DFT results

We ran r2SCAN+rVV10 on VTe$_{4}$I [P-1] and found that its electron occupation of the 3d subshell per vanadium atom is 4.1, its occupied V 3d band centre relative to the VBM is -1.60 eV, its electron occupation of the 5s subshell per tellurium atom is 1.9, its occupied Te 5s band centre relative to the VBM is -11.13 eV, its electron occupation of the 5p subshell per tellurium atom is 4.0 and its occupied Te 5p band centre relative to the VBM is -2.93 eV.

We ran DFT-r2SCAN on Ca$_{2}$Pd$_{3}$P$_{3}$ [Immm] and found that its ⟨ε$_{2}$^inter⟩ (800–2500 nm) is 22.

When AgIrTeO$_{6}$ [P-31c] is calculated with DFT-r2SCAN, the 11 component of the elastic stiffness tensor in Voigt notation is 241 GPa, the 12 component of the elastic stiffness tensor in Voigt notation is 133 GPa, the 13 component of the elastic stiffness tensor in Voigt notation is 42.2 GPa, the 33 component of the elastic stiffness tensor in Voigt notation is 68.6 GPa, the 44 component of the elastic stiffness tensor in Voigt notation is 13.1 GPa and the 15 component of the elastic stiffness tensor in Voigt notation is -2.4 GPa.

As measured, RhSbAs (P21/c) has a density of 8.55 g/cm³ (arsenopyrite, 298 K). We ran DFT-r2SCAN on RhSbAs [P2$_{1}$/c] and found that its E_above_hull is 0.0 meV atom⁻¹, its cohesive energy is 4.18 eV per atom, its theoretical density is 8.41 g/cm^3 and its formation energy per atom including spin-orbit coupling is -0.558 eV per atom.

When Zr$_{5}$Ga$_{2}$Sb$_{2}$ [Cmce] is calculated with DFT-r2SCAN, the ⟨ε$_{2}$^inter⟩ (800–2500 nm) is 27.

When Cu2Au7 [P-31m] is calculated with DFT-r2SCAN, the calculated E$_{g}$ (with SOC) is 0.00 eV.

When MgTiRhZn [P4mm] is calculated with DFT-r2SCAN, the 11 component of the elastic stiffness tensor in Voigt notation is 163 GPa, the 12 component of the elastic stiffness tensor in Voigt notation is 70.9 GPa, the 13 component of the elastic stiffness tensor in Voigt notation is 72.1 GPa, the 33 component of the elastic stiffness tensor in Voigt notation is 132 GPa, the 44 component of the elastic stiffness tensor in Voigt notation is 74.7 GPa and the 66 component of the elastic stiffness tensor in Voigt notation is 81.1 GPa.

When RaCe$_{2}$VO$_{5}$ [Immm] is calculated with r2SCAN+U, the formation energy from the elements is -3.21 eV per atom.

When Fe$_{2}$Pt$_{3}$Ag [P4/mmm] is calculated with DFT-r2SCAN, the interband ε$_{2}$ at 3 eV is 15 and the interband ε$_{2}$ at 5 eV is 5.9.

We ran DFT-HSE06 on BiMn$_{2}$PtO$_{8}$ [Cmmm] and found that its maximum absolute local magnetic moment on Mn (atomic-sphere integration) is 3.08 Bohr magnetons.

When C24H22Cu2I2N4 [P-1] is calculated with r2SCAN+rVV10, the incompressibility is 14 GPa.

We ran r2SCAN+rVV10 on Cs3K2InCl6 [C2/m] and found that its hole effective mass along the b axis is 2.1 m_e and its effective mass of holes in the c direction is 3.2 m_e.

We ran DFT-r2SCAN on Pt$_{7}$Ga$_{2}$Sn [I4/mmm] (remark: metallic, and in good metals electrons carry most of the heat) and found that its bulk modulus divided by modulus of rigidity is 3.45, its longitudinal sound velocity v$_{L}$ is 4.12 km s⁻¹, its transverse wave speed c$_{T}$ is 1.88 km s⁻¹, its average sound velocity is 2.12 km s⁻¹, its θ$_{D}$ is 249 K and its κ$_{L}$,min is 0.68 W m-1 K-1.

When SrCaAgIn [F-43m] is calculated with DFT-r2SCAN, the wavelength of the dip in reflectivity is 610 nm and the dip reflectance is 34 %.

We ran DFT-HSE06 on Magnéli phase V$_{8}$O$_{15}$ and found that its m$_{e}$* (lightest direction) is 1.3 m_e, its electron DOS mass m$_{de}$ is 2.5 m_e, its N$_{c}$ at 300 K is 1e+20 per cm³, its m$_{h}$* is 3.5 m_e, its minimum hole effective mass over all directions is 1.6 m_e and its hole density-of-states effective mass is 2.5 m_e.

We ran DFT-r2SCAN on CaPdAuBi [F-43m] and found that its real part of the dielectric constant at a wavelength of 633 nm is -9.1 and its Im(ε) at 633 nm is 15.

When MnP$_{2}$O$_{7}$ [P2$_{1}$/c] is calculated with r2SCAN+U, the average net Bader charge per Mn atom is 2.17 e, the average net Bader charge per P atom is 3.90 e and the average net Bader charge per O atom is -1.42 e.

We ran DFT-r2SCAN on InTaO$_{4}$ (indium tantalate) [Pbcn] and found that its absolute value of eQV_zz/h at the tantalum nucleus is 301 MHz and its maximum tantalum nuclear quadrupole resonance (NQR) frequency is 57.6 MHz.

When Gd$_{4}$Ga$_{2}$O$_{9}$ [P2$_{1}$/c] is calculated with DFT-r2SCAN, the nearest-neighbour bond length d(Ga–O) is 1.81 Å and the nearest-neighbour bond length d(Gd–O) is 2.23 Å.

When Cu$_{2}$CdSnTe$_{3}$S [Cm] is calculated with r2SCAN+rVV10 shifted to the HSE06 gap, the 589 nm refractive index for polarization 12° off the c-axis is 2.96, the RI at 589 nm (vibration direction 47° from a) is 3.14 and the refractive index n along [010] at λ = 589 nm is 3.11.

When Sc$_{4}$Rh$_{2}$PtAu [R-3m] is calculated with DFT-r2SCAN, the R at λ = 450 nm is 28 %, the R at λ = 550 nm is 45 %, the R at λ = 633 nm is 60 % and the R at λ = 650 nm is 61 %.

We ran DFT-r2SCAN on Y2MgFe [P4/mmm] and found that its magnetic ordering (Curie) temperature is 607 K, its magnetic ordering temperature in the mean-field approximation is 1030 K, its Curie-Weiss temperature θ$_{CW}$ is 1030 K and its energy width of the spin-wave spectrum is 502 meV.

We ran DFT-r2SCAN on Sc$_{6}$O$_{5}$ [C2/m] and found that its 46 component of the elastic stiffness tensor in Voigt notation is -9.5 GPa.

We ran r2SCAN+rVV10 on Cd$_{2}$PAt [I-42d] and found that its electron band mass is 0.11 m_e.

We ran DFT-r2SCAN on Pt$_{5}$Te$_{4}$ [P2$_{1}$/c] and found that its 46 component of the elastic stiffness tensor in Voigt notation is -0.4 GPa.

When Ti$_{6}$CSb [R-3] is calculated with DFT-r2SCAN (remark: metallic, and in good metals electrons carry most of the heat), the electronic thermal conductivity κ$_{e}$ at 300 K estimated using the Wiedemann-Franz law is 11 W m-1 K-1, the bulk modulus divided by modulus of rigidity is 1.70, the longitudinal sound velocity v$_{L}$ is 6.64 km s⁻¹, the transverse wave speed c$_{T}$ is 3.81 km s⁻¹, the average sound velocity is 4.24 km s⁻¹, the θ$_{D}$ is 498 K and the κ$_{L}$,min is 1.2 W m-1 K-1.

When CrV$_{6}$Sb$_{3}$O$_{24}$ [R3] is calculated with r2SCAN+U, the average net Bader charge per Cr atom is 2.02 e, the average net Bader charge per V atom is 2.34 e, the average net Bader charge per Sb atom is 3.21 e and the average net Bader charge per O atom is -1.07 e.

We ran DFT-r2SCAN on BaRh2IrGa4 [R-3m] and found that its real part of the dielectric constant at a wavelength of 633 nm is 2.7 and its Im(ε) at 633 nm is 15.

When TlCrTe$_{2}$ [P-3m1] is calculated with r2SCAN+rVV10, the ρλ along the worst axis is 188 ×10⁻¹⁶ Ω m².

When BaGa$_{4}$ [I4/mmm] is calculated with DFT-r2SCAN, the ⟨ε$_{2}$^inter⟩ (800–2500 nm) is 29.

When ordered Hg$_{0.75}$Cd$_{0.25}$H [Immm] is calculated with r2SCAN+rVV10, the wavelength of the dip in reflectivity is 670 nm and the dip reflectance is 31 %.

When Cs$_{3}$TeO$_{4}$Cl [P-43m] is calculated with r2SCAN+rVV10, the electron occupation of the 3p subshell per chlorine atom is 5.8, the occupied Cl 3p band centre relative to the VBM is -0.72 eV, the electron occupation of the 2p subshell per oxygen atom is 5.0 and the occupied O 2p band centre relative to the VBM is -1.08 eV.